Task: estimate the DFT (r2SCAN) result for HfHgCl₆ (space group No. 148) (+1.5% strain applied along the [0001] axis).
Answer: energy difference ΔE with respect to the unstrained lattice 0.659 meV per atom and uniaxial stress (tension positive) 0.558 GPa

Q: What does DFT (PBEsol) give for Au2In2PbSb (space group R3m) (remark: without LO-TO splitting)?
A: The highest phonon wavenumber at q = 0 (without LO–TO splitting) is 127 1/cm.